formula, space group, case, functional, result
Ga₂AlTe₃, No. 12, -, r2SCAN+rVV10, V/N 30.9 Å³/atom
AlSnO(BO₃), No. 62, at 300 K, r2SCAN meta-GGA, median phonon MFP for thermal transport 63 nm; median heat-carrier speed 3.3 km/s; median τ of heat-carrying phonons 17 ps